DFT results

At the a mean-field microkinetic model on optB88-vdW//rev-vdW-DF2 (worse than guessing on published processes) level, thermal atomic layer deposition of Rh on Rh(111) from Rh(acac)(CO)2 and O2, with the metal precursor dosed first (doses: 10 Pa for 2 s then 100 Pa for 10 s, with 5 s purges, acac: acetylacetonate) (remark: this model missed its lab check; depends on steps whose barriers are unknown; the model has no sink for the precursor's carbon, so any that stays limits growth; unlimited, CVD-like growth from an endless supply of gas, with solid C favoured) shows a net areal density of Rh atoms added per cycle at 300 °C of 26 atoms/nm² and a net areal density of Rh atoms added per cycle at 400 °C of 510 atoms/nm².

At the a mean-field microkinetic model on optB88-vdW//rev-vdW-DF2 (worse than guessing on published processes) level, thermal ALD of RhSi on Si-terminated MnP-type RhSi(011) (axes b < a < c) from Rh(C2H4)2Cp, then SiH3Cl (doses: 10 Pa for 2 s then 100 Pa for 10 s, with 5 s purges) (remark: this model missed its lab check; the model has no sink for the precursor's carbon, so any that stays limits growth; some by-products' volatility is assumed; self-limited growth, with solid SiC favoured) shows a net areal density of Rh atoms added per cycle at 300 °C of 1.2 atoms/nm² and a net areal density of Si atoms added per cycle at 300 °C of 1.6 atoms/nm².